Computed values

* amorphous InGaZnO4, Ga atom (bonded to 4 O; 3.90 Å from the defect) at an O vacancy holding one H (charge +1; as H on metal; the missing O was bonded to 1 In and 2 Zn; nearest metals Zn at 2.0 Å, In at 2.1 Å, Zn at 2.3 Å, Ga at 2.8 Å and Ga at 3.0 Å): HSE06 on r²SCAN geometries (remark: such values missed their lab check; a learned potential made the glass) NQCC C_Q for Ga-71 11.6 MHz